Simulation summary

At the r2SCAN with spin–orbit coupling level, K3H2Br3 [C2/m] shows a magnitude of the valence-band spin splitting of 0.00 meV, a spin-splitting parameter α of the valence band of 0.00 eV Å, a spin splitting of the conduction band of 0.00 meV and a conduction-band spin-splitting coefficient α of 0.00 eV Å. At the r2SCAN with spin–orbit coupling level, C10H11CdNO8 [P-1] shows a magnitude of the valence-band spin splitting of 0.00 meV, a spin-splitting parameter α of the valence band of 0.00 eV Å, a spin splitting of the conduction band of 0.00 meV and a conduction-band spin-splitting coefficient α of 0.00 eV Å. According to r2SCAN with spin–orbit coupling, Na3ScF6 [P21/c] has a magnitude of the valence-band spin splitting of 0.00 meV, a spin-splitting parameter α of the valence band of 0.00 eV Å, a spin splitting of the conduction band of 0.00 meV and a conduction-band spin-splitting coefficient α of 0.00 eV Å. According to r2SCAN with spin–orbit coupling, BiYLi2S4 [P2/m] has a magnitude of the valence-band spin splitting of 0.00 meV, a spin-splitting parameter α of the valence band of 0.00 eV Å, a spin splitting of the conduction band of 0.00 meV and a conduction-band spin-splitting coefficient α of 0.00 eV Å.